Computed values

- CuSrS₂ [Cmcm]: WC (remark: doubtful: it includes the strain energy of another functional's geometry) formation energy -1.2 eV per atom
- Ga₄Ag₂YCa [Amm2]: LAK (remark: doubtful: it includes the strain energy of another functional's geometry) formation energy -0.4 eV per atom
- C6H8I4Hg2N2 [P-1]: rVV10 formation energy -0.2 eV per atom
- PtSnTiSe₆ [P312]: HSE06 (remark: doubtful: it includes the strain energy of another functional's geometry) formation energy -0.7 eV per atom
- Mo3Te4 [R-3]: PET-OMat-S (machine-learned potential) formation energy -0.3 eV per atom
- HgAsP [C2]: r2SCAN (remark: doubtful: it includes the strain energy of another functional's geometry) formation energy 0.1 eV per atom
- Ga₂CoFe₅ [Pbam]: BEEF-vdW (remark: doubtful: it includes the strain energy of another functional's geometry) formation energy -0.1 eV per atom
- GaNiRu₂Sc₄ [R3̄m]: SevenNet-0 (machine-learned potential) formation energy -0.6 eV per atom
- SnHf₂SSe₅ [Cm]: r2SCAN+rVV10 (remark: doubtful: it includes the strain energy of another functional's geometry) formation energy -1.2 eV per atom
- Cu₅NiCo₂ [C2/m]: PBEsol formation energy 0.2 eV per atom
- TaW2Ti4V2 [C2/m]: MACE-MPA-0 (machine-learned potential) formation energy 0.0 eV per atom
- Ti4Pt5Al [P4/mmm]: PBEsol formation energy -1.0 eV per atom
- Hg3SnSe3Te [Amm2]: LDA (remark: doubtful: it includes the strain energy of another functional's geometry) formation energy -0.2 eV per atom
- ZnMnS₂ [P3m1], ferromagnetically ordered: r2SCAN formation energy -1.0 eV per atom
- NiPtFe [Amm2]: TM (remark: doubtful: it includes the strain energy of another functional's geometry) formation energy -0.2 eV per atom
- Au4Cu4Ge [I4/mmm]: LDA formation energy 0.1 eV per atom
- GaZnAg₆ [P6̄m2]: PBEsol formation energy 0.0 eV per atom
- PtSSe [P6₃mc]: SCAN+rVV10 formation energy -0.5 eV per atom
- Ni₂Ru₆Sc₃Mg [R3m]: SOGGA11 formation energy -0.4 eV per atom
- C18H4F4N4Te4 [P-1]: MS1 (remark: doubtful: it includes the strain energy of another functional's geometry) formation energy 0.0 eV per atom
- In₈Ir₂CaSr [Pmm2]: optB88-vdW (remark: doubtful: it includes the strain energy of another functional's geometry) formation energy -0.3 eV per atom
- Pd₆MnV [P4/mmm]: HSE06 (remark: doubtful) formation energy -0.5 eV per atom
- H4NiO2F2 [C2/m]: rev-vdW-DF2 formation energy -1.3 eV per atom
- Tl₃SeO₃F₃ [R3m]: LDA formation energy -1.3 eV per atom
- Pt3AgIn2 [P4/mmm]: LDA formation energy -0.3 eV per atom
- Al₄CoPt₂Ir [Cmmm]: LDA (remark: doubtful: it includes the strain energy of another functional's geometry) formation energy -0.9 eV per atom
- Mg₃HgS₃Te [P3m1]: MACE-MPA-0 (machine-learned potential) formation energy -0.9 eV per atom
- Al₂Ag₂NiRhTi₂ [Fmm2]: HSE06 (remark: doubtful: it includes the strain energy of another functional's geometry) formation energy -0.4 eV per atom
- Co₃FeGe [Cmcm]: r2SCAN formation energy -0.1 eV per atom
- NiSr₂O₄ [Fd3̄m]: PBEsol formation energy -1.6 eV per atom
- Ag₃Pb₂BaO₆ [C2/m]: SOGGA formation energy -0.9 eV per atom
- Zn₂SnCdO₄ [P2/m]: SCAN (remark: doubtful: it includes the strain energy of another functional's geometry) formation energy -1.2 eV per atom